Calculated properties

1. WCu5 (space group Cmmm, orthorhombic): r²SCAN near-Fermi-level density of states (DOS, window half-width ≈ 0.2 eV) 0.629 states/eV per atom
2. YNiGa (space group P6_3/mmc, hexagonal): r²SCAN (remark: doubtful) near-Fermi-level density of states (DOS, window half-width ≈ 0.2 eV) 0.727 states/eV per atom
3. TiV2 (space group Fd-3m, cubic): LDA near-Fermi-level density of states (DOS, window half-width ≈ 0.2 eV) 2.657 states/eV per atom
4. TiLi2 (space group P6/mmm, hexagonal): rSCAN near-Fermi-level density of states (DOS, window half-width ≈ 0.2 eV) 0.823 states/eV per atom, mean magnitude of the group velocity on the Fermi surface 3.396 10⁵ m/s
5. WCrSi2C4 (space group P3m1, trigonal), at the lattice parameters of WMoSi2C4: HSE06 near-Fermi-level density of states (DOS, window half-width ≈ 0.2 eV) 0.162 states/eV per atom, spin polarization near the Fermi level 63.64 %, maximum atom-resolved spin moment 2.360 μ_B
6. CsAuF5 (space group C2/m): PBEsol near-Fermi-level density of states (DOS, window half-width ≈ 0.2 eV) 0.059 states/eV per atom, Hill shear modulus 9.35 GPa, VRH Young's modulus 23.86 GPa, polycrystalline Poisson's ratio ν (Hill average) 0.276, aggregate compressional wave velocity VP 2.364 km s⁻¹, polycrystalline transverse sound velocity 1.314 km s⁻¹
7. Zn3Si (space group Pmm2): LDA near-Fermi-level density of states (DOS, window half-width ≈ 0.2 eV) 0.298 states/eV per atom, mean magnitude of the group velocity on the Fermi surface 11.92 10⁵ m/s
8. Ga2NAs (space group R3m, rhombohedral): PBEsol near-Fermi-level density of states (DOS, window half-width ≈ 0.2 eV) 0.141 states/eV per atom
9. Zr2AlC (space group R3m, rhombohedral): r2SCAN+SOC near-Fermi-level density of states (DOS, window half-width ≈ 0.2 eV) 0.303 states/eV per atom, mean magnitude of the group velocity on the Fermi surface 5.236 10⁵ m/s
10. Y2HfTi3Ir4 (space group C222, orthorhombic): LDA near-Fermi-level density of states (DOS, window half-width ≈ 0.2 eV) 0.978 states/eV per atom
11. TaVWRu (space group P4mm, tetragonal), -4.5% [110] uniaxial strain, lateral dimensions fixed: r2SCAN+D3(BJ) near-Fermi-level density of states (DOS, window half-width ≈ 0.2 eV) 0.414 states/eV per atom, mean magnitude of the group velocity on the Fermi surface 3.953 10⁵ m/s, energy relative to the unstrained structure 42.91 meV per atom, applied uniaxial stress (σ > 0 for tension) -21.13 GPa
12. Zr6AgGa (space group Pm-3): HSE06 near-Fermi-level density of states (DOS, window half-width ≈ 0.2 eV) 0.836 states/eV per atom
13. ZrMoSeTe3 (space group P3m1, trigonal): r2SCAN+rVV10 near-Fermi-level density of states (DOS, window half-width ≈ 0.2 eV) 0.241 states/eV per atom
14. D022 TaPt3 (space group I4/mmm, tetragonal): PBEsol near-Fermi-level density of states (DOS, window half-width ≈ 0.2 eV) 0.391 states/eV per atom, mean magnitude of the group velocity on the Fermi surface 5.291 10⁵ m/s, Hill shear modulus 125.8 GPa, VRH Young's modulus 330.5 GPa, C11 406.1 GPa, C12 244.2 GPa
15. Ti3Mg2 (space group R-3m), -2.4% biaxial strain in the (0001) plane, other dimensions held: LDA (VWN) near-Fermi-level density of states (DOS, window half-width ≈ 0.2 eV) 1.568 states/eV per atom, spin polarization near the Fermi level 2.78 %, maximum atom-resolved spin moment 0.512 μ_B
16. IrAg3 (space group Pm-3m): WC (remark: doubtful) near-Fermi-level density of states (DOS, window half-width ≈ 0.2 eV) 0.781 states/eV per atom, mean magnitude of the group velocity on the Fermi surface 4.270 10⁵ m/s
17. Nb2Mo2CN3 (space group P2/m, monoclinic): vdW-DF3-opt2 near-Fermi-level density of states (DOS, window half-width ≈ 0.2 eV) 0.276 states/eV per atom
18. Pt2Cu3 (space group R-3m, rhombohedral): optB88-vdW near-Fermi-level density of states (DOS, window half-width ≈ 0.2 eV) 0.363 states/eV per atom
19. CaLa2Ir (space group R3m, rhombohedral), at 2 gigapascals: SOGGA near-Fermi-level density of states (DOS, window half-width ≈ 0.2 eV) 1.076 states/eV per atom, mean magnitude of the group velocity on the Fermi surface 2.865 10⁵ m/s
20. MoCu5 (space group Cmmm, orthorhombic): PBEsol near-Fermi-level density of states (DOS, window half-width ≈ 0.2 eV) 0.522 states/eV per atom
21. ZrNbMo (space group Imma, orthorhombic): HSE06 near-Fermi-level density of states (DOS, window half-width ≈ 0.2 eV) 0.873 states/eV per atom
22. NbPtSi (space group P63mc): r²SCAN near-Fermi-level density of states (DOS, window half-width ≈ 0.2 eV) 0.662 states/eV per atom, Drude ħω_p (rms average over x, y and z) 3.413 eV, basal-plane Drude plasma energy ħω_p 3.511 eV, c-axis Drude plasma frequency 3.209 eV, direction-averaged resistivity scaling figure of merit (ρ0λ) 14.58 10⁻¹⁶ Ω m², bulk resistivity × MFP, basal plane 13.27 10⁻¹⁶ Ω m²
23. CuGeP2 (space group I-42d, tetragonal): r2SCAN+rVV10 near-Fermi-level density of states (DOS, window half-width ≈ 0.2 eV) 0.490 states/eV per atom
24. Cu2Ni (space group Cmcm, orthorhombic), at the lattice parameters of Cu2Al: BEEF-vdW near-Fermi-level density of states (DOS, window half-width ≈ 0.2 eV) 0.570 states/eV per atom